Computed values

When a vacancy of Ga in zinc-blende GaP (F-43m) (charge 0, spin 3/2, about Td symmetry, nucleus: P with 3 Ga at 2.36 Å, with the most spin, mean of 4 alike) is calculated with PBEsol on HSE06 geometries (remark: the isotropic part lacks core polarization; in a test radical the isotropic part was over 25% off the all-electron value), the isotropic ³¹P hyperfine coupling a is 128 MHz and the axial ³¹P hyperfine coupling b (A∥ = a + 2b) is 45.1 MHz.
We ran HSE on P on Si's site next to interstitial C in 4H-SiC (P63mc) (4H polytype, charge +1, spin 1, on the hexagonal site of Si, about Cs symmetry, nucleus: P with 4 C at 1.70 to 1.82 Å, part of the defect, 2.61 Å from the atom with the most spin) (remark: the isotropic part lacks core polarization) and found that its isotropic ³¹P hyperfine coupling a is 158 MHz and its axial ³¹P hyperfine coupling b (A∥ = a + 2b) is 10.1 MHz.
We ran DD-PBE0 on HSE06 geometries on a nearest-neighbor P_Si–P_Si pair in β-Si3N4 (charge +1, spin 1/2, about C1 symmetry, nucleus: P with 4 N at 1.68 to 2.08 Å, part of the defect and with the most spin) (remark: this charge is never the stable one; the isotropic part lacks core polarization) and found that its isotropic ³¹P hyperfine coupling a is 3192 MHz and its axial ³¹P hyperfine coupling b (A∥ = a + 2b) is 151 MHz.
When a Va_In center in zinc-blende InP (charge -2, spin 1/2, about C3v symmetry, nucleus: P with 3 In at 2.56 Å, with the most spin) is calculated with r2SCAN on HSE06 geometries (remark: the isotropic part lacks core polarization), the isotropic ³¹P hyperfine coupling a is 404 MHz and the axial ³¹P hyperfine coupling b (A∥ = a + 2b) is 222 MHz.